crystal  space group  method  calculated lowest direct bandgap [eV]  calculated E$_{g}$ (with SOC) [eV]  VBM quasiparticle weight Z  quasiparticle renormalization factor Z at the CBM
CaMnTeO$_{6}$  P312  GW (G0W0@r²SCAN)  4.49  4.40  0.72  0.72